Simulation summary

At the HSE level, interstitial O near the interface of amorphous HfO2 on amorphous InGa3Zn2O8 (2.5 Å into the amorphous HfO2 from interface 1, bonded to 2 Hf + 1 O at charge +2, bonded to 3 Hf + 1 Zn at charge -2) (remark: one site in one model; the defect moves or rebonds away from this site) shows a net spin moment (charge state -1) of 1 μB, a length of the O atom's shortest bond, to Zn (charge state -1) of 1.943 Å, an intrinsic atomic orbital (IAO) charge of the O atom (charge state -1) of -0.92 e and a largest Hirshfeld spin of one atom, on O (charge state -1) of 0.48 μB.

At the HSE06 (partly with r2SCAN force constants) + T-matrix and Boltzmann transport level, a substitutional Si impurity at the Zn site in ZnTe (zinc telluride) (F4̄3m) (uncharged, Si shifted off its lattice site, akin to an interstitial next to a vacancy, 1E20 defects per cm³) (remark: the same calculation in r2SCAN missed its lab check) shows a lattice thermal conductivity at 300 K (free paths limited by boundaries to 20 nm) of 2.18 W/(m K), a lattice thermal conductivity at 300 K (free paths limited by boundaries to 100 nm) of 3.93 W/(m K) and a lattice thermal conductivity at 300 K (free paths limited by boundaries to 1000 nm) of 7.14 W/(m K).

According to r2SCAN+rVV10 on rescaled rev-vdW-DF2 geometries, a single Sn dopant replacing a host atom 4.5 Å under the Ti(0001) surface (remark: the same calculation in rev-vdW-DF2 missed its lab check on pure metals; magnetic, but relaxed without spin) has a substitution energy (Sn taken from solid α-Sn, Ti returned to solid Ti) of -1.24 eV.

According to binary-encounter-Bethe (BEB) theory on G0W0 levels//ωB97X-D3(BJ), gaseous CoCl2(PMe3) (name: dichloro(trimethylphosphine)cobalt) (remark: not checked against measurements) has a total electron-impact ionization cross section at 70 eV of 22.5 Å², a total electron-impact ionization cross section at 100 eV of 22.1 Å², a total electron-impact ionization cross section at 200 eV of 18.0 Å², a total electron-impact ionization cross section at 500 eV of 10.8 Å² and a total electron-impact ionization cross section at 1000 eV of 6.64 Å².

According to PBEsol ΔSCF on r2SCAN+rVV10 geometries, a Cl atom (in BCl2; bonded to B; one of 2 alike) of the adsorbed product of the step Si-H* + BCl3 → Si-BCl2* + HCl on Si0.5Ge0.5(100)-(2×1), with one H on each dimer atom (coverage 0.82 per nm²) (remark: its lab check passed, but had no case like this; one random arrangement of the alloy; the product may have lower forms) has a core-level Cl 2p3/2 binding energy (from the vacuum level of the adsorbate-free surface, calibrated to one measured line) of 204.55 eV.

According to r²SCAN, a single H trapped at an O vacancy in amorphous Ga–Zn–O with an Ga:Zn cation ratio of 1:5 (remark: a learned potential made the glass; not checked against measurements) has a standard deviation over sites of the lowest single-hop barrier (charge +1, H moves among the metals) of 0.53 eV.

At the transition-state theory with Eckart tunneling on PBE0-D3(BJ)//ωB97X-D3(BJ) level, the gas-phase ligand-exchange reaction SiH₃N(CH₃)₂ + SnCl₄ → SiH₂ClN(CH₃)₂ + SnHCl₃ (remark: not checked against measurements) shows a log10 of the rate constant in cm³ molecule⁻¹ s⁻¹ (100 °C, high-pressure limit) of -25.4, a log10 of the rate constant in cm³ molecule⁻¹ s⁻¹ (200 °C, high-pressure limit) of -23.2, a log10 of the rate constant in cm³ molecule⁻¹ s⁻¹ (300 °C, high-pressure limit) of -21.7 and a log10 of the rate constant in cm³ molecule⁻¹ s⁻¹ (400 °C, high-pressure limit) of -20.7.

At the rev-vdW-DF2 level, CH₂OH on Al/Ru-terminated RuAl(110) shows a O-H bond length within the adsorbate of 0.98 Å.

According to HSE, F_O in amorphous Ga-Zn oxide (Ga:Zn = 1:2) (average over 3 sites with 2 Ga and 1 Zn in the first shell of the replaced oxygen) (remark: a learned potential made the glass; not checked against measurements; some of its traps are shallow in r2SCAN, and may ionise in a larger cell) has a transition level below conduction band (+1/-1) of -0.45 eV.

At the RPBE level, Cu substituting for Ni at the coincidence interface of NiAl(110) with N-terminated wurtzite AlN(000-1) (one solute atom per 0.93 nm², matched at 8:11 surface cells, rotated by 12.4°, AlN strained by 3.7% and -2.7%) (remark: the same calculation in r2SCAN missed its lab check; an idealized interface, with no sites tried inside the AlN; the conductor would break within itself first; includes a transfer of charge that parted faces wouldn't have) shows a Rice-Wang change in the work of separation per solute atom (negative if embrittling) (solute on the AlN fracture surface) of 0.15 eV.

At the ωB97M-V/C-PCM//B3LYP-D4 level, the cleavage by HF with H₃PO₄ of the Si–O bond of Si(NH₂)₃–OSiH₃, a silicon oxynitride cluster, in aqueous medium (associative mechanism, 3 additional explicit waters, preformed etchant complex at 1 mol/L) (remark: this method missed its lab check) shows a Gibbs energy of the fourth transition state relative to the separated reactants (Si-O forms and H transfer, 25 °C) of -19.8 kJ/mol, a Gibbs energy of the fourth intermediate relative to the separated reactants (adduct, 25 °C) of -130.6 kJ/mol, a Gibbs energy of the fifth transition state relative to the separated reactants (Si-O breaks and 2 H transfers, 25 °C) of -28.2 kJ/mol and a Gibbs energy of the product complex relative to the separated reactants (25 °C) of -74.4 kJ/mol.

According to r2SCAN-D4/SMD//B3LYP-D4, the aqueous cleavage of the Si-Ge bond of Si(OH)-Ge at a corner of a ten-atom cage cut from silicon and capped with H, as on a (111) face, with Si elsewhere (a cluster model of SiGe) by HF2⁻ (microsolvated by 3 extra waters, 1 mol/L etchant, associative route) (remark: this method missed its lab check; no saddle was found, so a constrained structure stands in for it) has a Gibbs energy of the second transition state relative to the separated reactants (Si-Ge breaks, 25 °C) of 51.2 kJ/mol.

According to optB86b-vdW on r2SCAN geometries, interstitial Ru in RhSi (Pnma) (remark: not checked against measurements; it pushes an atom of Rh off its site) has a solution energy (against bulk Ru) of 2.95 eV.

According to r²SCAN, Al on Si's site next to Al on Si's site in 4H-SiC (P63mc) (in its lowest form at each charge) (remark: the spin is unsure; not checked against measurements) has a lowest principal value of the elastic dipole (positive if it expands the crystal) (charge 0) of 5.9 eV, a middle principal value of the elastic dipole (positive if it expands the crystal) (charge 0) of 8.2 eV and a highest principal value of the elastic dipole (positive if it expands the crystal) (charge 0) of 15.9 eV.

According to ωB97M-V/C-PCM//B3LYP-D4, the attack of aqueous F⁻, accompanied by NH₄⁺, on SiCN (modeled by the Si(CH₃)₃-NHSiH₃ cluster) with rupture of the Si–N bond (associative mechanism, 3 additional explicit waters, preformed etchant complex at 1 mol/L) (remark: this method missed its lab check; in ωB97M-V/SMD it lies below a neighboring minimum, so is no barrier from that side) has a Gibbs energy of the second transition state relative to the separated reactants (Si-N breaks, 25 °C) of 37.7 kJ/mol.

At the r2SCAN+rVV10 level, parallel-stacked bilayer GaS in the AbbA BccB configuration (-2% in-plane biaxial strain, sites labeled bottom to top, uppercase for anions and lowercase for cations) (remark: not checked against measurements) shows a valence band maximum relative to the vacuum above (at 0.20 of the way from Γ to K) of -6.338 eV, a share of the valence band maximum on layer 1 from the bottom of 49 %, a share of the valence band maximum on layer 2 from the bottom of 51 %, a conduction band minimum relative to the vacuum above (at M) of -3.762 eV, a share of the conduction band minimum on layer 1 from the bottom of 49 % and a share of the conduction band minimum on layer 2 from the bottom of 51 %.

According to HSE06 on r2SCAN geometries, an O atom (bonded to 3 In and 1 Zn; 2.56 Å from the defect) at an O vacancy (charge 0; the missing O was bonded to 1 In, 1 Ga and 2 Zn; nearest metals Ga at 1.5 Å, Zn at 1.7 Å, Zn at 2.1 Å, In at 2.4 Å and Zn at 3.4 Å) in amorphous In-Ga-Zn oxide (In:Ga:Zn = 4:2:3) (remark: such values missed their lab check; a learned potential made the glass) has a quadrupole coupling C_Q of ¹⁷O of 3.06 MHz.

According to HSE06 (partly with r2SCAN force constants) + T-matrix and Boltzmann transport, a substitutional Se impurity at the O site in bixbyite indium sesquioxide (1×10²⁰ cm⁻³ defects in the +4 charge state, Se displaced on relaxation into an interstitial–vacancy-like pair, without phonon–carrier scattering) (remark: the same calculation in r2SCAN missed its lab check on dopants that give free carriers; the defect's scattering is probably a little low) has a lattice thermal conductivity at 200 K of 8.49 W/(m K), a lattice thermal conductivity at 400 K of 5.33 W/(m K) and a lattice thermal conductivity at 600 K of 4.16 W/(m K).

At the r2SCAN ΔSCF on r2SCAN+rVV10 geometries level, a P atom (bonded to 3 H, and to Hf of the surface) of intact adsorbed PH3 on aminated m-HfO₂(001) (3.8 μ-NH₂ nm⁻², 3.8 μ-OH nm⁻²) (surface coverage 0.95 nm⁻²) (remark: not checked against measurements; the surface is metastable, as it has a lower form) shows a core-level P 2p3/2 binding-energy shift (relative to P bonded to 3 H in gaseous PH3) of -0.94 eV, an initial-state part of the P 2p3/2 shift (relative to P bonded to 3 H in gaseous PH3) of 0.70 eV and a final-state (screening) part of the P 2p3/2 shift (relative to P bonded to 3 H in gaseous PH3) of -1.64 eV.

According to r2SCAN-D4//ωB97X-D3(BJ), the gas-phase ligand-exchange reaction TaH₂F₃ + BH₃ → TaH₃F₂ + BH₂F (remark: not checked against measurements) has a reaction enthalpy at 298 K of 29.8 kJ/mol.

According to a mean-field microkinetic model on rev-vdW-DF2 (worse than guessing on published processes), thermal ALD of NiSi on Ni/Si-terminated NiSi(010) (axes b < a < c) from Ni(EtCp)2, then SiH3CH3 (doses: 10 Pa for 2 s then 100 Pa for 10 s, with 5 s purges) (remark: this model missed its lab check; growth from the precursor alone may be false; the model has no sink for the precursor's carbon, so any that stays limits growth; no growth of NiSi, with solid C favoured; that may be false, as this functional puts deposition too far uphill) has a net Ni growth per cycle (200 °C) of 0.00 atoms/nm² and a net Si growth per cycle (200 °C) of 0.00 atoms/nm².

At the r2SCAN on r2SCAN+rVV10 geometries level, an Al atom (in AlCl2; bonded to 2 Cl, and to 2 O of the surface) of reacted AlCl3 (split into AlCl2 (on O and Zn) and Cl (on Zn)) on (0001) face of wurtzite-structure ZnO after hydroxylation, carrying 5.6 OH bridges per nm² (surface coverage 0.92 nm⁻²) (remark: the slab has an unscreened polarization field; other products may be lower) shows a Bader charge of Al (ground state) of 2.44 e, a Bader charge of Al (with the core hole, counting its charge) of 2.77 e and an adsorbate's gain of Bader electrons with the core hole (which overstates the charge transfer) of 0.32.

At the r2SCAN on HSE06 geometries level, the complex formed by a substitutional Sc impurity at the Al site and a substitutional O impurity at the N site in wurtzite aluminium nitride (P6₃mc) (charge 0, spin 1/2, about C1 symmetry, nucleus: Al with 4 N at 1.87 to 1.91 Å, 3.0 Å from the atom with the most spin) shows a quadrupole coupling eQVzz/h of ²⁷Al of -2.22 MHz and a net spin on the atom (in its Voronoi cell) of 0.061 electrons.

At the r2SCAN+rVV10 level, one NH3 molecule in GeS₂ (amorphous) (lowest-energy site in one cell, centered 2.14 Å from the nearest atom of the pristine glass, shortest contact N–Ge 1.99 Å) (remark: not checked against measurements; a learned potential made the glass; bonds of the glass change) shows a solution energy (from the free gas, negative if bound) of -0.95 eV and a zero-point correction to the solution energy of 0.13 eV.

According to HSE06 on r2SCAN geometries, an O atom (bonded to 3 In; 2.56 Å from the defect) at an O vacancy holding one H (charge +1; as H on metal; the missing O was bonded to 4 In and 1 Zn; nearest metals Zn at 2.1 Å, In at 2.3 Å, In at 2.3 Å, In at 2.5 Å and In at 2.7 Å) in amorphous In-Zn oxide (In:Zn = 2:1) (remark: such values missed their lab check; a learned potential made the glass) has a quadrupole coupling C_Q of ¹⁷O of 5.71 MHz.

At the LAK on r2SCAN geometries level, an O atom (bonded to 1 In and 2 Ga at 1.88 to 2.17 Å) in amorphous In-Ga-Zn-O (In:Ga:Zn = 3:1:1) (pristine structure from quench run 5) (remark: such values missed their lab check; a learned potential made the glass) shows a quadrupole coupling C_Q of ¹⁷O of 4.93 MHz.

According to one-shot HSE06 on r2SCAN+rVV10 orbitals and geometries, a free-standing (101) film of 4 cation layers cut from anatase (I41/amd) TiO2 (2×1 cell, with 1 × (O replaced by 2 Cl) on each face per 39 Å² cell) (remark: not checked against measurements) has a surface energy (mean of both faces, relative to the crystal and free HCl and H2O at 0 K) of 0.28 J/m², an energy change from the bare film (per O replaced by 2 Cl, taking up HCl and giving off H2O, negative if favorable) of -0.704 eV and a change in ionisation energy from the bare film (from the bulk band edge, mean of both faces) of 1.05 eV.

At the r2SCAN+rVV10 level, a •C≡C3 dangling-bond defect centered on a top-layer Si site near the SiO₂/4H-SiC{0001} interface (model 4) (0.9 Å into the 4H-SiC from interface 1, the Si face, (0001), of 4H-SiC against SiO2, total charge 0, reaction: C-Cl + H2O → C-OH + HCl) (remark: one path at one site in one model; an end point may not be fully relaxed; the path dips below its start; not checked against measurements) shows an energy of the initial state relative to the neutral passivated site alone and H2O in the gas of 0.14 eV.

According to r²SCAN, an O atom (bonded to 3 Ga; 2.77 Å from the defect) at interstitial H (charge +1; as a hydroxyl; nearest metals Ga at 2.3 Å, Ga at 2.5 Å, Ga at 2.5 Å, Ga at 2.7 Å and Ga at 3.2 Å) in a-InGaO (In:Ga = 1:5) (remark: not checked against measurements; a learned potential made the glass; without the cell's charged background, about 0.2 eV higher per unit of positive charge; with the core hole its sign may differ) has an initial-state O 1s binding-energy shift (relative to its element's mean in the defect-free film) of -0.01 eV and an initial-state O 1s binding-energy shift (relative to the same atom without the defect) of 0.21 eV.

At the ωB97M-V//ωB97X-D3(BJ) level, the gas-phase abstraction Ta((CH3)3CN)(N(CH3)2)3 + OH → Ta((CH3)3CN)(CH3NCH2)(N(CH3)2)2 + H2O (remark: this method missed its lab check on transition metals' reaction enthalpies) shows a reaction enthalpy at 298 K of -116.6 kJ/mol, a Gibbs energy of reaction at 100 °C and 1 bar of -126.1 kJ/mol, a Gibbs energy of reaction at 200 °C and 1 bar of -128.7 kJ/mol, a Gibbs energy of reaction at 300 °C and 1 bar of -131.4 kJ/mol and a Gibbs energy of reaction at 400 °C and 1 bar of -134.1 kJ/mol.

At the r2SCAN+rVV10 level, one W atom adsorbed on two Pd monolayers grown pseudomorphically on Cu(100) (remark: not checked against measurements; a lower site may have been missed; the adatom is metastable, as it's lower once it enters or rearranges the surface; it may sink or react before it hops; the adatom is partly embedded, or the surface buckles under it; the added element's arrangement is assumed) shows a hopping diffusion barrier in the easiest direction of 0.791 eV.

According to optB88-vdW//rev-vdW-DF2, atomic I adsorbed on Si-terminated C54-TiSi2(111) precovered with 6.6 I per nm² (1.36 nm² cell) (remark: the same calculation in rev-vdW-DF2 missed its lab check on clean surfaces; the surface itself rearranges) has an adsorption energy (negative if bound) of -1.57 eV and a change in adsorption energy from the clean surface (positive if weaker) of 0.87 eV.